At the r²SCAN level, Na2S3ScSeY (space group Pm) shows a hole mass (harmonic mean over directions) of 0.537 m_e, a highest zone-centre vibration of the computed cell of 299.8 cm⁻¹ and an energy of mixing from Na2YScSe4 and Na2YScS4 in the P2/m structure of 2.193 meV/atom. According to r²SCAN, HfN2Zn (space group I-42d) (remark: doubtful) has a hole mass (harmonic mean over directions) of 1.375 m_e.